Calculated properties

formula  space group  case  theory  remark  total spin moment per cell [μ_B]  max. atomic spin moment ms [μ_B]
Mg₈C₈GeN₁₅  R3m, no. 160  closely spaced impurity pair  TM  -  2  0.518
beta-BiNbO₄  -  Sr_Bi (6-fold site), 25% Sr substitution  PBEsol  doubtful: the moment doesn't fit the electron count, so bands are partly filled on this k-mesh  0.556  0.077